Calculated properties

r²SCAN run on GaRbAsH (P3m1) finished: electron effective mass = 0.10 m_e
r2SCAN+SOC run on RhPt2Mo4Nb (P-4m2) finished: density of states within about 0.2 eV of the Fermi level = 0.646 states/eV per atom
BEEF-vdW run on antiperovskite PtMn3N (Pm-3m) (remark: not the ground state) finished: formation energy = -0.32 eV/atom
GGA-PBEsol run on Mg2V2O7 (magnesium pyrovanadate) (C2/m), (100) biaxial strain, ε = -0.5% finished: energy relative to the unstrained cell = 0.301 meV/atom, mean in-plane stress, positive in tension = -0.804 GPa
GGA-PBEsol run on MoZrTa2P4 (Pmm2), keeping the Ta2NbMoP4 lattice (remark: doubtful) finished: resistivity at 300 K = 34.8 μΩ cm
EAM (force field) run on AgPd4 (R-3m) finished: lowest optical phonon at the zone centre (negative if imaginary) = 47.71 cm⁻¹
r²SCAN run on CdZn2Fe9 (Cmmm) (remark: doubtful: it includes the strain energy of another functional's geometry) finished: formation energy = 0.30 eV/atom
r²SCAN run on Sn2MoHfS8 (C2/m), (010) biaxial strain, ε = +0.75% finished: density of states within about 0.4 eV of the Fermi level = 0.434 states/eV per atom, energy relative to the unstrained cell = 0.712 meV/atom, mean in-plane stress, positive in tension = 0.689 GPa
PBEsol+SOC run on RhPdAg4 (Pmmm) finished: density of states within about 0.2 eV of the Fermi level = 0.578 states/eV per atom, largest spin moment on one atom = 0.527 μB, largest orbital moment on one atom, in size = 0.094 μB
MACE-MPA-0 (machine-learned potential) run on InPd2Mg3 (P4/mmm) finished: elastic constant C44 = 35.28 GPa, Poisson's ratio (Hill average) = 0.319, longitudinal speed of sound in a polycrystal = 3.879 km/s, transverse speed of sound in a polycrystal = 2.001 km/s, elastic Debye temperature = 252.8 K
r²SCAN run on In4AlAs2Bi3 (Imm2) finished: density of states within about 0.2 eV of the Fermi level = 0.036 states/eV per atom
HISS run on Ga2ZnSiAs4 (I-42m), (100) biaxial strain, ε = +1% finished: volume = 22.1 Å³/atom
MS0 run on Nb2SiC (P6_3/mmc) (remark: doubtful: it includes the strain energy of another functional's geometry) finished: formation energy = -0.48 eV/atom
GGA-PBEsol run on Zn2Cd3Te5 (I-4m2) (remark: doubtful) finished: mean electronic relative permittivity = 9.108, long-wavelength refractive index (mean over directions) = 3.018
HSE run on InTa2 (I4/mmm), keeping the V2In lattice finished: calculated band gap = 0.00 eV
HSE run on Ga4InAs2P3 (R3m), keeping the InAl4As2P3 lattice finished: calculated band gap = 1.50 eV